Simulation summary

fluorine-terminated m-HfO2(001) with a bridging F density of 7.6 nm⁻², surface Hf atom (bonded to 4 O and 2 F, and to O of the adsorbate; 1.0 Å below the adsorbate-free surface's top heavy atom) beside intact adsorbed H2O2, adsorbed at an areal density of 0.95/nm² by PBEsol ΔSCF on r²SCAN+rVV10 geometries (remark: its lab check passed, but had no case like this; one of several forms of this termination; the surface is metastable, as it has a lower form; less sure for a transition metal in a compound) => Hf 4f7/2 BE shift from the substrate signal 0.20 eV